DFT results

Zn3Al2Se6 (zinc aluminum selenide) in R3, No. 146 by DFT (r2SCAN) => largest Pockels coefficient 1.87 pm/V, largest n3r 26.8 pm/V, largest n3r over the permittivity along the field 2.91 pm/V
tetragonal TmAgTe2 by r²SCAN and r²SCAN+rVV10 => largest Pockels coefficient 1.17 pm/V, largest n3r 35.3 pm/V, largest n3r over the permittivity along the field 1.97 pm/V
Ag2 Cd1 Ge1 S4 in I-42m, No. 121 by DFT (r2SCAN) => largest Pockels coefficient 3.61 pm/V, largest n3r 60.8 pm/V, largest n3r over the permittivity along the field 6.23 pm/V
Au2 Ba1 Se4 Si1 in I222, No. 23 by r²SCAN and r²SCAN+rVV10 => largest Pockels coefficient 6.55 pm/V, largest n3r 106 pm/V, largest n3r over the permittivity along the field 7.62 pm/V
ZrTiO4 in P21212 by DFT (r2SCAN) => largest Pockels coefficient 11.7 pm/V, largest n3r 153 pm/V, largest n3r over the permittivity along the field 1.81 pm/V
MgZn4S5 in P3m1 by DFT (r2SCAN) => largest Pockels coefficient 1.23 pm/V, largest n3r 13.8 pm/V, largest n3r over the permittivity along the field 1.69 pm/V
HgAl2Te4 in I-4 by r²SCAN and r²SCAN+rVV10 => largest Pockels coefficient 7.16 pm/V, largest n3r 170 pm/V, largest n3r over the permittivity along the field 14.2 pm/V
Ca2ZrSnO6 (calcium zirconium tin oxide) in R3, No. 146 by DFT (r2SCAN) => largest Pockels coefficient 3.38 pm/V, largest n3r 25.9 pm/V, largest n3r over the permittivity along the field 1.21 pm/V
ordered W0.25Mo0.75Se0.5S1.5 in P3m1, No. 156 by r²SCAN and r²SCAN+rVV10 => largest Pockels coefficient 0.20 pm/V, largest n3r 8.78 pm/V, largest n3r over the permittivity along the field 0.71 pm/V
As1 Ba1 Ca1 Mg1 Sb1 in Cmc21, No. 36 by r²SCAN and r²SCAN+rVV10 => largest Pockels coefficient 2.24 pm/V, largest n3r 53.2 pm/V, largest n3r over the permittivity along the field 3.34 pm/V
GaNbO4 in Pnc2 by DFT (r2SCAN) => largest Pockels coefficient 5.25 pm/V, largest n3r 55.2 pm/V, largest n3r over the permittivity along the field 2.92 pm/V
BiB2O4(OH) in P31 by DFT (r2SCAN) => largest Pockels coefficient 7.16 pm/V, largest n3r 55.8 pm/V, largest n3r over the permittivity along the field 2.95 pm/V
Li2SrSnS4 (lithium strontium tin sulfide) in I-42m, No. 121 by DFT (r2SCAN) => largest Pockels coefficient 2.31 pm/V, largest n3r 23.4 pm/V, largest n3r over the permittivity along the field 2.28 pm/V
ZnAlAsS in R3m by DFT (r2SCAN) => largest Pockels coefficient 2.18 pm/V, largest n3r 38.5 pm/V, largest n3r over the permittivity along the field 3.90 pm/V
K2HgSnSe4 in I-42m by r²SCAN and r²SCAN+rVV10 => largest Pockels coefficient 2.13 pm/V, largest n3r 30.2 pm/V, largest n3r over the permittivity along the field 3.10 pm/V
Ga1 In1 Se2 Te2 Zn1 in P1, No. 1 by r²SCAN and r²SCAN+rVV10 => largest Pockels coefficient 6.11 pm/V, largest n3r 138 pm/V, largest n3r over the permittivity along the field 12.6 pm/V
Mg2B24C in P-4n2 by DFT (r2SCAN) => largest Pockels coefficient 0.39 pm/V, largest n3r 8.54 pm/V, largest n3r over the permittivity along the field 0.84 pm/V
Ag2 Ba1 Ge1 S3 Se1 in P1, No. 1 by r²SCAN and r²SCAN+rVV10 => largest Pockels coefficient 5.13 pm/V, largest n3r 78.2 pm/V, largest n3r over the permittivity along the field 6.51 pm/V
MgAl2Se4 (magnesium aluminum selenide) in I-4, No. 82 by r²SCAN and r²SCAN+rVV10 => largest Pockels coefficient 1.69 pm/V, largest n3r 18.9 pm/V, largest n3r over the permittivity along the field 2.56 pm/V
DyAgTe2 (dysprosium silver telluride) in P-421m, No. 113 by r²SCAN and r²SCAN+rVV10 => largest Pockels coefficient 1.18 pm/V, largest n3r 36.1 pm/V, largest n3r over the permittivity along the field 1.99 pm/V
Mg2SnGeP4 in I-4 by DFT (r2SCAN) => largest Pockels coefficient 3.43 pm/V, largest n3r 81.5 pm/V, largest n3r over the permittivity along the field 7.65 pm/V
InSbSe3 in Cmc21 by r²SCAN and r²SCAN+rVV10 => largest Pockels coefficient 11.4 pm/V, largest n3r 502 pm/V, largest n3r over the permittivity along the field 15.4 pm/V
VIrSn in F-43m by DFT (r2SCAN) => largest Pockels coefficient 2.21 pm/V, largest n3r 319 pm/V, largest n3r over the permittivity along the field 7.25 pm/V, refractive index 5.248
Ba3 Mg1 O9 Ti1 W1 in P63mc, No. 186 by DFT (r2SCAN) => largest Pockels coefficient 1.84 pm/V, largest n3r 15.7 pm/V, largest n3r over the permittivity along the field 0.69 pm/V
Rb2HgSnTe4 in I-42m by r²SCAN and r²SCAN+rVV10 => largest Pockels coefficient 9.54 pm/V, largest n3r 201 pm/V, largest n3r over the permittivity along the field 20.2 pm/V
Pr4O4Se3 in Amm2 by DFT (r2SCAN) => largest Pockels coefficient 8.45 pm/V, largest n3r 262 pm/V, largest n3r over the permittivity along the field 22.6 pm/V
MgZrRhAl in F-43m by DFT (r2SCAN) => largest Pockels coefficient 0.28 pm/V, largest n3r 26.0 pm/V, largest n3r over the permittivity along the field 0.67 pm/V, refractive index 4.517
Bi1 O8 P2 Y1 in I-4m2, No. 119 by DFT (r2SCAN) => largest Pockels coefficient 2.74 pm/V, largest n3r 16.9 pm/V, largest n3r over the permittivity along the field 1.02 pm/V
P-Cu2WS4 by r²SCAN and r²SCAN+rVV10 => largest Pockels coefficient 1.27 pm/V, largest n3r 16.3 pm/V, largest n3r over the permittivity along the field 2.64 pm/V
TiNb(PO4)3 in R3c by DFT (r2SCAN) => largest Pockels coefficient 0.54 pm/V, largest n3r 3.60 pm/V, largest n3r over the permittivity along the field 0.28 pm/V
ordered Na0.25Li0.75NH2 in I-4, No. 82 by DFT (r2SCAN) => largest Pockels coefficient 0.78 pm/V, largest n3r 3.07 pm/V, largest n3r over the permittivity along the field 0.54 pm/V
CaIn2SnO6 (calcium indium tin oxide) in R3, No. 146 by DFT (r2SCAN) => largest Pockels coefficient 0.74 pm/V, largest n3r 6.06 pm/V, largest n3r over the permittivity along the field 0.53 pm/V